Simulation summary

r2SCAN meta-GGA gives SnS-structured SnS in the monolayer limit (at +4% strain along the armchair axis with the other axis held, in a form with the polar displacement turned along the zigzag axis, on the polar form's lattice) (remark: not checked against measurements) a ΔE vs. the polar structure of 360.38 meV per 4-atom cell.